Sr2TaHfO6 [No. 123], external pressure of 5 GPa / LAK / DOS within ~0.2 eV of EF: 0.236 states/eV per atom
VNbS4 [No. 65], +2% (001) biaxial strain / PBE / DOS within ~0.2 eV of EF: 0.691 states/eV per atom / spin polarization near the Fermi level: 27.53 % / largest atomic spin magnetic moment: 0.953 Bohr magnetons / energy difference ΔE with respect to the unstrained lattice: 8.537 meV/atom / average in-plane normal stress (+ tensile, − compressive): 3.587 GPa
Hf3Zr2N5 [No. 166], ε_biax = -1.5% in the (0001) plane, all other strains zero / PBE / DOS within ~0.2 eV of EF: 0.325 states/eV per atom / average in-plane normal stress (+ tensile, − compressive): -9.698 GPa
Fe7Pd [No. 65] / PBE / DOS within ~0.2 eV of EF: 0.925 states/eV per atom / spin polarization near the Fermi level: 5.17 % / largest atomic spin magnetic moment: 2.683 Bohr magnetons
LaCd2 [No. 191] / PBEsol / DOS within ~0.2 eV of EF: 0.670 states/eV per atom / mean Fermi velocity ⟨vF⟩: 5.080 10⁵ m/s
Ti2W2IrCu3 [I4mm] / vdW-DF / DOS within ~0.2 eV of EF: 0.792 states/eV per atom
CoPd2NiGe4 [No. 6], +1% (001) biaxial strain / r2SCAN+rVV10 / DOS within ~0.2 eV of EF: 0.307 states/eV per atom
ZrSeTe [P-6m2] / revPBE (remark: doubtful) / DOS within ~0.2 eV of EF: 0.381 states/eV per atom
δ2-molybdenum mononitride, -4.5% [1-100] uniaxial strain / PBE / DOS within ~0.2 eV of EF: 0.504 states/eV per atom / mean Fermi velocity ⟨vF⟩: 6.544 10⁵ m/s / energy difference ΔE with respect to the unstrained lattice: 32.56 meV/atom / uniaxial stress (tension positive): -23.28 GPa
Zr3Ta3Sn4 [No. 38] / rev-vdW-DF2 / DOS within ~0.2 eV of EF: 0.418 states/eV per atom
ReRu9 [No. 187] / LDA / DOS within ~0.2 eV of EF: 0.780 states/eV per atom
Pb2NbZrO6 [No. 123] / PBE / DOS within ~0.2 eV of EF: 0.351 states/eV per atom